Simulation summary

Task: estimate the DFT-r2SCAN result for Mn5Co in Cmmm, No. 65.
Answer: theoretical density 6.80 g/cm3, E_compound − E_competing phases 52 meV per atom, cohesive energy Ec 3.54 eV/atom and density of states at the Fermi energy 0.66 per eV per atom

Task: estimate the DFT-r2SCAN result for Zr3IrN in Cmcm, No. 63.
Answer: theoretical density 9.41 g/cm3, E_compound − E_competing phases -16 meV per atom, cohesive energy Ec 7.07 eV/atom and density of states at the Fermi energy 0.50 per eV per atom

Q: What does r2SCAN+U give for Ra2MnTiO5 in Ima2, No. 46?
A: The theoretical density is 7.45 g/cm3 and the E_compound − E_competing phases is 73 meV per atom.

Q: What does r2SCAN+rVV10 give for Ti5NbC3 in C2/m, No. 12?
A: The theoretical density is 5.12 g/cm3, the E_compound − E_competing phases is 45 meV per atom, the cohesive energy Ec is 6.78 eV/atom and the density of states at the Fermi energy is 0.56 per eV per atom.

Task: estimate the r2SCAN+rVV10 result for stannite CuZn2InSe4.
Answer: theoretical density 5.56 g/cm3, E_compound − E_competing phases 5 meV per atom and cohesive energy Ec 3.28 eV/atom

Q: What does r2SCAN+rVV10 give for MgAuInSe3 in Cm?
A: The theoretical density is 5.88 g/cm3, the E_compound − E_competing phases is 108 meV per atom and the cohesive energy Ec is 3.42 eV/atom.

Q: What does DFT-r2SCAN give for MgCd3Se4 in I-42m, No. 121?
A: The theoretical density is 4.99 g/cm3, the E_compound − E_competing phases is 3 meV per atom and the cohesive energy Ec is 2.82 eV/atom.

Q: What does DFT-r2SCAN give for CaSn2O5 in Pbam, No. 55?
A: The theoretical density is 5.62 g/cm3, the E_compound − E_competing phases is 36 meV per atom and the cohesive energy Ec is 5.08 eV/atom.

Experimentally, CoGe2 (face-centered orthorhombic) has a density of 7.5 g/cm³.
Task: estimate the DFT-PBEsol result for cobalt digermanide in Cmce, No. 64.
Answer: theoretical density 8.07 g/cm3, E_compound − E_competing phases -8 meV per atom and density of states at the Fermi energy 0.37 per eV per atom

Q: What does DFT-r2SCAN give for Fe5Co in Cmmm?
A: The theoretical density is 8.13 g/cm3, the E_compound − E_competing phases is 5 meV per atom, the cohesive energy Ec is 4.76 eV/atom and the density of states at the Fermi energy is 0.54 per eV per atom.

Task: estimate the r2SCAN+rVV10 result for Sr4SiAs4 in P-43n, No. 218.
Answer: theoretical density 4.39 g/cm3, E_compound − E_competing phases -51 meV per atom and cohesive energy Ec 4.00 eV/atom

Q: What does DFT-r2SCAN give for CaGa2Sb2O7 in R32?
A: The theoretical density is 4.67 g/cm3, the E_compound − E_competing phases is 56 meV per atom and the cohesive energy Ec is 4.72 eV/atom.

Task: estimate the DFT-r2SCAN result for TmSc4Ag5 in P4/mmm, No. 123.
Answer: theoretical density 7.22 g/cm3, E_compound − E_competing phases 4 meV per atom and density of states at the Fermi energy 0.66 per eV per atom

Q: What does DFT-r2SCAN give for Hf3Rh4Si4 in Immm?
A: The theoretical density is 10.43 g/cm3, the E_compound − E_competing phases is 26 meV per atom, the cohesive energy Ec is 6.47 eV/atom and the density of states at the Fermi energy is 0.45 per eV per atom.

Q: What does r2SCAN+rVV10 give for Sc3Pt2 in P-3m1?
A: The theoretical density is 8.68 g/cm3, the E_compound − E_competing phases is 8 meV per atom, the cohesive energy Ec is 6.10 eV/atom and the density of states at the Fermi energy is 0.49 per eV per atom.

Q: What does DFT-r2SCAN give for Cs2HfTe3 in C2/c, No. 15?
A: The theoretical density is 5.02 g/cm3, the E_compound − E_competing phases is -23 meV per atom and the cohesive energy Ec is 3.67 eV/atom.

Task: estimate the DFT-r2SCAN result for YCu2Si2 in I4/mmm, No. 139.
Answer: theoretical density 5.81 g/cm3, E_compound − E_competing phases -100 meV per atom, cohesive energy Ec 4.88 eV/atom and density of states at the Fermi energy 0.23 per eV per atom

Task: estimate the DFT-PBEsol result for HgPd2Te3 in P-3m1, No. 164.
Answer: theoretical density 9.24 g/cm3, E_compound − E_competing phases -5 meV per atom and density of states at the Fermi energy 0.25 per eV per atom

Task: estimate the DFT-r2SCAN result for Al2Sn2S5 in Pna21, No. 33.
Answer: theoretical density 3.44 g/cm3, E_compound − E_competing phases -9 meV per atom and cohesive energy Ec 4.09 eV/atom

Task: estimate the DFT-r2SCAN result for Y2O2(O2) in C2/m.
Answer: theoretical density 5.20 g/cm3, E_compound − E_competing phases 1 meV per atom and cohesive energy Ec 6.50 eV/atom

Task: estimate the r2SCAN+U result for alpha-cobalt metavanadate.
Answer: theoretical density 4.24 g/cm3 and E_compound − E_competing phases -4 meV per atom

Q: What does r2SCAN+rVV10 give for Li3IrIn4 in I4/mmm, No. 139?
A: The theoretical density is 8.06 g/cm3, the E_compound − E_competing phases is 31 meV per atom, the cohesive energy Ec is 3.23 eV/atom and the density of states at the Fermi energy is 0.23 per eV per atom.

Task: estimate the DFT-r2SCAN result for SrMg2P2 in P-3m1, No. 164.
Answer: theoretical density 2.83 g/cm3, E_compound − E_competing phases -126 meV per atom and cohesive energy Ec 3.55 eV/atom

Q: What does DFT-r2SCAN give for CsAu3Ga2 in Pnma, No. 62?
A: The theoretical density is 10.42 g/cm3, the E_compound − E_competing phases is -16 meV per atom, the cohesive energy Ec is 3.12 eV/atom and the density of states at the Fermi energy is 0.32 per eV per atom.